Calculated properties

thermal ALD of Co on Co(0001) from Co(iPr-amd)2, then AlH3(N(CH3)3), doses: 10 Pa for 2 s then 100 Pa for 10 s, with 5 s purges, iPr-amd: N,N'-diisopropylacetamidinate
functional: a mean-field microkinetic model on optB88-vdW//rev-vdW-DF2 (worse than guessing on published processes)
remark: this model missed its lab check; the precursor already loosens a ligand as it lands; the model has no sink for the precursor's carbon, so any that stays limits growth; saturation is unsure, as dense layers rebuild the surface; the cycles deposit an excess of the co-reactant's metal, off the film's composition, with solid AlN favoured; the co-reactant alone keeps depositing its own metal
net Co GPC at 300 °C: 0.59 atoms/nm²